First-principles data

compound  symmetry  theory  result
C<sub>7</sub>H<sub>10</sub>CuF<sub>6</sub>NS<sub>2</sub>  C2/c  r²SCAN+rVV10  per-atom electron population of the occupied N(2p) states 3.2; occupied N 2p band centre relative to the VBM -5.59 eV; per-atom electron population of the occupied H(1s) states 0.7; occupied H 1s band centre relative to the VBM -4.82 eV; per-atom electron population of the occupied Cu(3d) states 9.4; occupied Cu 3d band centre relative to the VBM -2.67 eV
NaSnF<sub>5</sub>  C2/c  r²SCAN  per-atom electron population of the occupied Sn(5s) states 0.5; occupied Sn 5s band centre relative to the VBM -5.52 eV; per-atom electron population of the occupied Sn(5p) states 0.6; occupied Sn 5p band centre relative to the VBM -2.99 eV; per-atom electron population of the occupied F(2p) states 5.6; occupied F 2p band centre relative to the VBM -1.43 eV
Mg<sub>4</sub>ZrRh<sub>5</sub>  P4/mmm  r²SCAN  per-atom electron population of the occupied Zr(4d) states 2.9; barycentre of the filled part of the Zr 4d band referenced to the Fermi energy -3.14 eV; per-atom electron population of the occupied Rh(4d) states 8.7; barycentre of the filled part of the Rh 4d band referenced to the Fermi energy -2.11 eV
BaCoGa4  Pmma  r²SCAN  per-atom electron population of the occupied Ga(4p) states 2.2; barycentre of the filled part of the Ga 4p band referenced to the Fermi energy -3.26 eV
K<sub>3</sub>NiF<sub>6</sub> (potassium hexafluoronickelate(III))  I4/m  r²SCAN+U  per-atom electron population of the occupied K(3p) states 6.0; occupied K 3p band centre relative to the VBM -10.83 eV; per-atom electron population of the occupied Ni(3d) states 7.9; occupied Ni 3d band centre relative to the VBM -3.16 eV; per-atom electron population of the occupied F(2p) states 5.7; occupied F 2p band centre relative to the VBM -2.41 eV
In<sub>5</sub>Ga<sub>2</sub>Bi<sub>5</sub>  C2/m  r²SCAN+rVV10  per-atom electron population of the occupied Bi(6s) states 1.8; barycentre of the filled part of the Bi 6s band referenced to the Fermi energy -10.69 eV; per-atom electron population of the occupied Bi(6p) states 3.0; barycentre of the filled part of the Bi 6p band referenced to the Fermi energy -2.77 eV
TlCdCl<sub>3</sub> (thallium cadmium chloride)  Pnma  r²SCAN+rVV10  per-atom electron population of the occupied Tl(6s) states 1.9; occupied Tl 6s band centre relative to the VBM -3.05 eV; per-atom electron population of the occupied Tl(6p) states 0.8; per-atom electron population of the occupied Cd(4d) states 10; occupied Cd 4d band centre relative to the VBM -7.31 eV; per-atom electron population of the occupied Cl(3p) states 5.6
BaSrAmHfO<sub>6</sub>  P-1  r²SCAN  per-atom electron population of the occupied Ba(5p) states 5.9; occupied Ba 5p band centre relative to the VBM -11.85 eV; per-atom electron population of the occupied Am(6d) states 1.5; occupied Am 6d band centre relative to the VBM -3.85 eV; per-atom electron population of the occupied Am(5f) states 5.9; occupied Am 5f band centre relative to the VBM -1.53 eV
Ta<sub>5</sub>FeRu<sub>6</sub>  Immm  r²SCAN  per-atom electron population of the occupied Ta(5d) states 3.8; barycentre of the filled part of the Ta 5d band referenced to the Fermi energy -3.52 eV; per-atom electron population of the occupied Fe(3d) states 6.6; barycentre of the filled part of the Fe 3d band referenced to the Fermi energy -2.97 eV; per-atom electron population of the occupied Ru(4d) states 7.3; barycentre of the filled part of the Ru 4d band referenced to the Fermi energy -3.27 eV
Sc<sub>2</sub>HfAg  P4/mmm  r²SCAN  per-atom electron population of the occupied Sc(3d) states 1.8; barycentre of the filled part of the Sc 3d band referenced to the Fermi energy -1.18 eV; per-atom electron population of the occupied Hf(5d) states 3.2; barycentre of the filled part of the Hf 5d band referenced to the Fermi energy -1.07 eV; per-atom electron population of the occupied Ag(4d) states 9.8; barycentre of the filled part of the Ag 4d band referenced to the Fermi energy -5.17 eV
BaSm<sub>2</sub>ZnO<sub>5</sub>  Pnma  r²SCAN  per-atom electron population of the occupied O(2p) states 5.1; occupied O 2p band centre relative to the VBM -1.95 eV
Y(SeO<sub>4</sub>)F  C2/m  r²SCAN  per-atom electron population of the occupied F(2p) states 5.6; occupied F 2p band centre relative to the VBM -1.87 eV